Simulation summary

When an Al–Ge defect pair (Al(Si)–Ge(Si)) in 4H-silicon carbide in P6₃mc (4H polytype, charge 0, spin 1/2, on the hexagonal site of Si and the hexagonal site of Si, about C1 symmetry, nucleus: Si with 4 C at 1.88 to 1.89 Å, 7.88 Å from the atom with the most spin) is calculated with DD-PBE0 on HSE06 geometries (remark: probably depends on the cell's size; rough, as it's sensitive to the k-mesh; the isotropic part lacks core polarization), the isotropic ²⁹Si hyperfine parameter A_iso is 12.3 MHz and the anisotropic part b of the silicon-29 hyperfine interaction (where A∥ = a + 2b) is -2.11 MHz.

When a vacant Ta lattice site at the 1/2⟨111⟩ pure edge dislocation in tantalum in Im3̄m (b = 1/2⟨111⟩, line direction ⟨112⟩, slip plane (110), defect spacing of 8.0 Å along the line) is calculated with DFT-PBEsol, the lowest-energy site to core center distance is 0.7 Å.

We ran r2SCAN+rVV10 on a shorted capacitor of wurtzite Al0.67Sc0.33N (0001) on Pt(111) and under W(110) (8 cation planes thick, ordered alloy with zigzag chains of the rarer cation, fcc Pt and bcc W strained to fit the film, abrupt single-domain model, polarized away from the top interface) (remark: not checked against measurements) and found that its average out-of-plane polar displacement of cations relative to anions in the bulk is 0.50 Å.

We ran rev-vdW-DF2 on r2SCAN+rVV10 geometries on the reaction Ta-N + NH3 → Ta-NH2 + H-N of one molecule with one Ta-N bond in amorphous Ta₃N₅ network (one typical site: 2.06 Å bond, attacked Ta with 5 N neighbors, leaving N with 4 Ta neighbors, angles to the bond 100°, 112° and 134°) (remark: barely checked against measurements; a learned potential made the glass; other bonds change too; probably about 0.2 eV too low, to judge by coupled cluster on molecules; the search is unsure in glasses with a metal; includes the molecule's move from another atom, where it may react more easily; the attacked bond doesn't fully break) and found that its energy barrier relative to the most stable pre-reaction complex at the bond is 1.52 eV.

We ran HSE06 on r2SCAN geometries on wurtzite CdS (P6₃mc) containing 1.2×10²¹ cm⁻³ of Al on the Cd site (6.25% substitution) (ordered neutral dopants, r2SCAN+rVV10 lattice parameters of the pristine host, spin-orbit coupling neglected) (remark: not checked against measurements) and found that its free-electron-to-donor ratio n/ND is 1 and its theoretical EC − EV of the undoped host is 2.215 eV.

We ran DFT-PBEsol on aluminum arsenide in F4̄3m (sheared along [001] on (110), cell otherwise free to relax) and found that its true shear stress τ at γ = 1.4% is 0.73 GPa, its true shear stress τ at γ = 3.5% is 1.81 GPa, its true shear stress τ at γ = 7% is 3.62 GPa, its true shear stress τ at γ = 10.5% is 5.44 GPa, its true shear stress τ at γ = 14% is 7.26 GPa and its true shear stress τ at γ = 17.5% is 9.10 GPa.

We ran r2SCAN on r2SCAN+rVV10 geometries on intact adsorbed Ti(OMe)4 on β-Si3N4(0001) with 6.0 NH2 and 6.0 NH per nm² (coverage 0.67 per nm²) and found that its vacuum level with the adsorbate relative to that of the adsorbate-free surface is 0.24 eV.

When the dissociation of adsorbed CH₃CH₂CH₂CH into adsorbed CH₃CH₂CH₂C and H on Ir(100) is calculated with RPBE//rev-vdW-DF2, the intrinsic activation energy of the surface step, from the adsorbed reactant is 0.29 eV.

When the gas-phase abstraction Ir(acac)(cod) + CH3 → Ir(CH3C(O)CHC(CH2)O)(cod) + CH4 (acac: acetylacetonate, cod: 1,5-cyclooctadiene) is calculated with ωB97X-D3(BJ), the charge on Ir in the first product from Hirshfeld population analysis is 0.20 e, the newly formed C–H bond distance in product 2 is 1.10 Å, the Mayer bond order of the new C-H bond in the second product is 1.00 and the Hirshfeld charge of the carbon atom in the second product is -0.17 e.

We ran RPBE on Ge on a lattice site in face-centered cubic cobalt (remark: this method missed its lab check) and found that its trace of the relaxation volume tensor is 2.2 Å³, its rate of change of formation energy with (111) in-plane biaxial tensile strain is -37 meV/% and its strain coefficient of the formation energy for uniaxial stress along [100], tension positive is -7 meV/%.

When an ordered monolayer of the carboxylic acid C13H10O2 (R-COOH → RCOO* + H*, R = biphenyl-4-yl, H* on a surface anion) on bare rutile TiO2(110) (2.61 molecules per nm², 1 per cell) is calculated with optB88-vdW on rev-vdW-DF2 geometries (remark: not checked against measurements; sensitive to the slab's thickness), the ΔE_rxn per molecule (vs uncoated surface + gas, negative if favourable) is -2.56 eV.

We ran DFT-r2SCAN on an additional B atom in a-TaN (one cell, ground-state site, nearest neighbors Ta at 2.20, 2.28, 2.28, 2.32, 2.36 and 2.41 Å) (remark: a most stable site has a host atom moved to another place, and a lower one may have been missed; a learned potential made the glass) and found that its AIM charge of B is -1.68 e, its approximate partial molar volume of boron (per atom) is 6.2 Å³ and its maximum host-atom displacement (N atom) is 3.16 Å.